DFT results

Ni$_3$Si$_4$ (#12), (001)-oriented surface, 17.9 Å slab by r2SCAN+rVV10 → density of states within about 0.2 eV of the Fermi level 0.287 states/eV per atom
Cu$_7$Ge (#225), neutral Ge vacancy, calculated in a cell of 32 atoms by OFR2 → density of states within about 0.4 eV of the Fermi level 0.324 states/eV per atom
HfZrIrCo (F-43m) by DFT (r2SCAN) (remark: not the ground state) → volume 17.1 Å³/atom
Mn$_{12}$Ge$_5$ (#155), neutral Mn vacancy (9-fold site), 34-atom cell, Mn-rich growth conditions by DFT (PBEsol) (remark: doubtful) → formation energy 0.50 eV
CrMn$_2$Si (#123), (110)-oriented surface, 5.9 Å slab by WC (remark: doubtful: it includes the strain energy of another functional's geometry) → surface energy 2.64 J/m2
MnNi5P (P4/mmm), neutral Mn vacancy, 28-atom cell by DFT (r2SCAN) → mean outward shift of the defect site's first shell of neighbours -0.045 Å, largest shift of a host atom 0.067 Å
LaRhPd$_2$Al$_4$ (#166) by r2SCAN+SOC → density of states within about 0.4 eV of the Fermi level 0.445 states/eV per atom
Pd5Ni7, (100) film, about 12 Å thick ({10-12} on the underlying hexagonal axes) by hybrid DFT (HSE06) → magnetic moment 0.73 μB/atom
Zr$_2$Ga (#194), neutral Ga vacancy, calculated in a cell of 36 atoms by r2SCAN+SOC → density of states within about 0.4 eV of the Fermi level 0.934 states/eV per atom
ScTi$_4$In$_5$ (#123), (110)-oriented surface, 8.5 Å slab by DFT (r2SCAN) → mean distance to the nearest neighbour 2.935 Å, distance between the film's outermost nuclei 6.910 Å, shortest distance between two atoms 2.865 Å
Pt$_2$AuCu (#166), (10$\bar{1}$0)-oriented surface, 8.0 Å slab by DFT (r2SCAN) → mean distance to the nearest neighbour 2.618 Å, distance between the film's outermost nuclei 7.378 Å, shortest distance between two atoms 2.464 Å
InAl$_2$ (#164), Ga at the Al position, substituted fraction x = 1/18 by AM05 → density of states within about 0.4 eV of the Fermi level 0.417 states/eV per atom